Simulation summary

| formula | space group | system | functional | result |
|---|---|---|---|---|
| AlB4N4P | R3m | +1.5% biaxial strain in the (0001) plane | DFT-PBE | lattice parameter a 2.863 Å; lattice constant c 34.76 Å; mass density 3.174 g/cm^3; average nearest-neighbor distance 1.639 Å; shortest P–X distance (X in the first shell) 1.838 Å; longest center-to-vertex distance in the P coordination polyhedron 1.964 Å |
| Pt7PdGeSi7 | Pm | -0.75% uniaxial strain along [001] | DFT-r2SCAN | lattice parameter a 5.639 Å; unit-cell edge length b 7.245 Å; lattice constant c 5.949 Å; mass density 11.89 g/cm^3; average nearest-neighbor distance 2.423 Å; shortest Si–X distance (X in the first shell) 2.404 Å |
| CoNiGeSi | Pmm2 | -1% biaxial strain in the (100) plane | DFT-r2SCAN | lattice parameter a 3.017 Å; unit-cell edge length b 3.327 Å; lattice constant c 4.716 Å; mass density 7.659 g/cm^3; average nearest-neighbor distance 2.327 Å; shortest Co–X distance (X in the first shell) 2.347 Å |
| Li2VSe2 | P-4m2 | - | DFT-PBEsol | lattice parameter a 4.161 Å; lattice constant c 5.926 Å; mass density 3.606 g/cm^3; average nearest-neighbor distance 2.525 Å |
| W2NiP3 | C2/m | - | DFT-PBE | lattice parameter a 12.66 Å; unit-cell edge length b 3.258 Å; lattice constant c 8.527 Å; conventional unit-cell parameter β 105.0 degrees |
| YScTa2O8 | C2 | +0.5% biaxial strain in the (001) plane | DFT-PBE | lattice parameter a 6.927 Å; unit-cell edge length b 10.94 Å; lattice constant c 5.024 Å; mass density 7.210 g/cm^3; average nearest-neighbor distance 1.967 Å; shortest O–X distance (X in the first shell) 1.886 Å |
| ZnAl | Cm | +0.5% biaxial strain in the (001) plane | DFT-PBE | lattice parameter a 9.423 Å; unit-cell edge length b 2.847 Å; lattice constant c 7.945 Å; mass density 4.808 g/cm^3; average nearest-neighbor distance 2.787 Å; shortest Zn–X distance (X in the first shell) 2.780 Å |
| ordered GaP0.2As0.8 | R3m | +1.5% biaxial strain in the (0001) plane | DFT-PBEsol | lattice parameter a 4.031 Å; lattice constant c 48.30 Å; mass density 4.979 g/cm^3; average nearest-neighbor distance 2.431 Å; shortest P–X distance (X in the first shell) 2.360 Å; longest center-to-vertex distance in the P coordination polyhedron 2.434 Å |